Computed values

compound  system  functional  remark  ¹⁷O Fermi contact term [MHz]  ¹⁷O hyperfine tensor eigenvalue closest to zero [MHz]  ¹⁷O hyperfine tensor eigenvalue of second-largest magnitude [MHz]  ¹⁷O hyperfine coupling Azz (largest-magnitude principal value) [MHz]
amorphous InGaZnO_x (In/Ga/Zn molar ratio 5/1/6)  O atom (neighbours Zn at 1.95 Å (which has 4 O), Zn at 1.95 Å (4 O), Zn at 2.02 Å (4 O), In at 2.26 Å (6 O); 2.46 Å from the defect) at an O vacancy holding two H (charge +1; as two H on metals; the missing O was bonded to 2 In and 1 Ga; nearest metals Ga at 1.7 Å, In at 2.1 Å, Zn at 3.1 Å, In at 3.3 Å and Zn at 3.3 Å)  HSE06 on r2SCAN geometries  a learned potential made the glass; the structure isn't a minimum in HSE06; this form is never the stable one in HSE06  -42.1  -23.7  -23.9  -78.6
non-crystalline Ga-Zn oxide of metal composition Ga:Zn = 2:1  O atom (neighbours Ga at 1.83 Å (which has 4 O), Ga at 1.86 Å (3 O), Zn at 2.07 Å (4 O); 2.73 Å from the defect) at an O vacancy (charge +1; the missing O was bonded to 3 Ga; nearest metals Ga at 1.6 Å, Ga at 1.9 Å, Ga at 2.2 Å, Zn at 3.4 Å and Ga at 3.5 Å)  HSE06 on r2SCAN geometries  not checked against measurements; a learned potential made the glass; this form is never the stable one in HSE06  -30.3  -19.4  -19.6  -51.9
amorphous In-Ga-Zn oxide (In:Ga:Zn = 3:1:1)  O atom (neighbours Zn at 1.98 Å (which has 4 O), In at 2.11 Å (5 O), In at 2.18 Å (6 O), Zn at 2.29 Å (5 O); 2.94 Å from the defect) at an O vacancy (charge +1; the missing O was bonded to 3 In; nearest metals In at 2.0 Å, In at 2.1 Å, In at 2.3 Å, In at 3.3 Å and Ga at 3.6 Å)  r²SCAN  not checked against measurements; a learned potential made the glass; it may ionize in a larger cell; this form is never the stable one in HSE06  -63.2  -55.8  -56.3  -77.4
non-crystalline Ga-Zn oxide of metal composition Ga:Zn = 1:2  O atom (neighbours Zn at 1.89 Å (which has 3 O), Zn at 2.00 Å (4 O), Zn at 2.05 Å (5 O), Zn at 2.08 Å (5 O); 2.73 Å from the defect) at an O vacancy (charge +1; the missing O was bonded to 1 Ga and 3 Zn; nearest metals Zn at 1.6 Å, Zn at 1.9 Å, Zn at 2.2 Å, Ga at 3.2 Å and Zn at 3.2 Å)  LAK on r2SCAN geometries  not checked against measurements; a learned potential made the glass; this form is never the stable one in HSE06  -59.8  -47.4  -47.5  -84.7
amorphous Ga-Zn oxide (Ga:Zn = 1:5)  O atom (neighbours Zn at 1.90 Å (which has 4 O), Zn at 1.94 Å (5 O), Zn at 1.97 Å (4 O); 2.48 Å from the defect) at interstitial H (charge 0; as H on metal; nearest metals Zn at 1.7 Å, Zn at 1.8 Å, Zn at 2.4 Å, Zn at 2.7 Å and Zn at 3.4 Å)  r²SCAN  a learned potential made the glass; the structure isn't a minimum in HSE06; this form is never the stable one in HSE06  -28.0  -0.6  -1.3  -82.1
amorphous In-Ga oxide (In:Ga = 1:2)  O atom (neighbours Ga at 1.83 Å (which has 4 O), In at 2.09 Å (4 O), Ga at 2.11 Å (5 O); 2.02 Å from the defect) at an O vacancy (charge +1; the missing O was bonded to 1 In and 2 Ga; nearest metals In at 1.9 Å, Ga at 1.9 Å, Ga at 2.3 Å, Ga at 3.1 Å and Ga at 3.7 Å)  HSE06 on r2SCAN geometries  not checked against measurements; a learned potential made the glass; this form is never the stable one in HSE06  -63.4  -51.6  -52.0  -86.6
a-Ga2O3  O atom (neighbours Ga at 1.85 Å (which has 4 O), Ga at 1.96 Å (4 O), Ga at 2.07 Å (5 O); 2.6 Å from the defect) at an O vacancy (charge +1; the missing O was bonded to 3 Ga; nearest metals Ga at 1.7 Å, Ga at 2.3 Å, Ga at 3.1 Å, Ga at 3.3 Å and Ga at 3.6 Å)  HSE06 on r2SCAN geometries  not checked against measurements; a learned potential made the glass; this form is never the stable one in HSE06  -55.8  -47.0  -47.7  -72.5
amorphous InGaZnO4 of low density (5.53 g/cm³)  O atom (neighbours Ga at 1.80 Å (which has 4 O), Zn at 1.94 Å (4 O), In at 2.22 Å (6 O); 2.55 Å from the defect) at an O vacancy holding two H (charge +1; as two H on metals; the missing O was bonded to 2 In, 1 Ga and 1 Zn; nearest metals Ga at 1.7 Å, Zn at 2.0 Å, In at 2.6 Å, In at 2.9 Å and Ga at 3.1 Å)  LAK on r2SCAN geometries  a learned potential made the glass; the structure isn't a minimum in HSE06; this form is never the stable one in HSE06  -21.8  -14.0  -14.1  -37.4